Computed values

1. low-density a-InGaZnO4 model with ρ = 5.24 g·cm⁻³, Ga atom (bonded to 4 O; 3.01 Å from the defect) at interstitial H (charge -1; as H on metal; nearest metals In at 1.8 Å, In at 2.8 Å, Ga at 3.0 Å, Zn at 3.2 Å and In at 3.3 Å): r2SCAN (remark: such values missed their lab check; a learned potential made the glass; usually not the lowest form at this charge; includes a lasting rearrangement of the glass) nuclear quadrupole coupling constant C_Q of ⁷¹Ga -20.9 MHz, electric-field-gradient (EFG) asymmetry η 0.51